We ran RPBE//r²SCAN+rVV10 on the reaction Y* + 3 F* + 3 C2H6(g) → Y vacancy + Y(C2H5)3(g) + 3 HF(g) at a top Y atom (originally bonded to 8 F) on (010) YF3 surface (1.66 nm² surface cell) (remark: r2SCAN+rVV10 missed its lab check on which materials etch) and found that its ΔE_rxn per atom removed (overall reaction) is 11.78 eV.

When the reaction Hf* + 4 F* + Zn(C2H5)2(g) → Hf vacancy + HfF3(C2H5)(g) + ZnF(C2H5)(g) at a top Hf atom (originally bonded to 5 F and 1 O) on non-crystalline HfO2 with 6.7 F atoms per square nanometre (1.19 nm² surface cell) is calculated with r²SCAN+rVV10 (remark: this method missed its lab check on which materials etch; one patch of a glass that a learned potential made; the surface is metastable, as it has a lower form), the ΔE_rxn per atom removed (overall reaction) is 5.34 eV.

When the reaction Cu* + 2 Cl* + CO(g) → Cu vacancy + CuCl2(CO)(g) at a top Cu atom (originally bonded to 4 Cl) on (001) CuCl2 surface (1.67 nm² surface cell) is calculated with HSE06-D3(BJ)//r²SCAN+rVV10 (remark: not checked against measurements; a lower magnetic state may exist; its electronic state is in doubt), the ΔE_rxn per atom removed (overall reaction) is 3.10 eV.

When the reaction Al* + 3 F* + 3 Sn(acac)2(g) → Al vacancy + Al(acac)3(g) + 3 SnF(acac)(g) at a top Al atom (originally bonded to 3 F and 3 O) on (0001) surface of fluorinated α-Al2O3, 10.2 F atoms/nm² (1.37 nm² supercell with the surface rebuilt) is calculated with ωB97M-V//r²SCAN+rVV10 (remark: r2SCAN+rVV10 missed its lab check on which materials etch; the starting site has a lower form; the surface has many rebuilt forms, and lower ones may exist), the ΔE_rxn per atom removed (overall reaction) is 2.80 eV.

When the reaction Al* + 3 F* + 3 HCl(g) → AlCl3(g) + 3 HF(g) at the added Al atom (originally bonded to 5 F) on α-AlF3(01-12) + 1 AlF3 (1.92 nm² surface cell) is calculated with rev-vdW-DF2//r²SCAN+rVV10 (remark: r2SCAN+rVV10 missed its lab check on which materials etch), the ΔE_rxn per atom removed (overall reaction) is 3.57 eV.

When the reaction Ni* + 2 Hhfac(g) → Ni(hfac)2(g) + H2(g) at the added Ni atom (originally bonded to 3 Ni) on Ni(111) with an adatom (1.30 nm² cell) is calculated with rev-vdW-DF2//r²SCAN+rVV10 (remark: not checked against measurements; a structure isn't fully relaxed; another spin state is close in energy), the ΔE_rxn per atom removed (overall reaction) is -0.79 eV.

We ran HSE06-D3(BJ)//r²SCAN+rVV10 on the reaction In* + 3 F* + 3 HBr(g) → In vacancy + InBr3(g) + 3 HF(g) at a top In atom (originally bonded to 3 O and 3 F) on fluorinated bixbyite In2O3(111) with 3.4 F/nm² (1.78 nm² surface cell) (remark: r2SCAN+rVV10 missed its lab check on which materials etch) and found that its ΔE_rxn per atom removed (overall reaction) is 3.36 eV.

When the reaction Ga* + 3 F* + 3 Si(CH3)3(OCH3)(g) → Ga vacancy + Ga(OCH3)3(g) + 3 SiF(CH3)3(g) at a top Ga atom (originally bonded to 5 F) on GaF3(01-12) at its fivefold site (2.01 nm² cell) is calculated with ωB97M-V//r²SCAN+rVV10 (remark: r2SCAN+rVV10 missed its lab check on which materials etch), the ΔE_rxn per atom removed (overall reaction) is 3.79 eV.

When the reaction Hf* + 4 F* + 2 PEt3(g) → Hf vacancy + HfF4(PEt3)2(g) at a top Hf atom (originally bonded to 6 F) on (100) HfF4 surface (1.52 nm² surface cell) is calculated with RPBE//r²SCAN+rVV10 (remark: not checked against measurements), the ΔE_rxn per atom removed (overall reaction) is 0.12 eV.

When the reaction Sn* + 4 F* + HNMe2(g) → Sn vacancy + SnF3(NMe2)(g) + HF(g) at a top Sn atom (originally bonded to 6 F) on (001) SnF4 surface (1.65 nm² surface cell) is calculated with ωB97M-V//r²SCAN+rVV10 (remark: r2SCAN+rVV10 missed its lab check on which materials etch), the ΔE_rxn per atom removed (overall reaction) is 4.58 eV.

When the reaction Zr* + 4 F* + 4 HI(g) → Zr vacancy + ZrI4(g) + 4 HF(g) at a top Zr atom (originally bonded to 6 F) on beta-ZrF4 (100) (1.54 nm² surface cell) is calculated with r²SCAN+rVV10 (remark: this method missed its lab check on which materials etch), the ΔE_rxn per atom removed (overall reaction) is 4.59 eV.

When the reaction Zr* + 4 HCOOH(g) → Zr vacancy holding 4 H + Zr(HCOO)4(g) at a top Zr atom (originally bonded to 6 O) on clean monoclinic ZrO2(-111) surface (1.33 nm² surface cell) is calculated with HSE06-D3(BJ)//r²SCAN+rVV10 (remark: r2SCAN+rVV10 missed its lab check on which materials etch), the ΔE_rxn per atom removed (overall reaction) is -1.16 eV.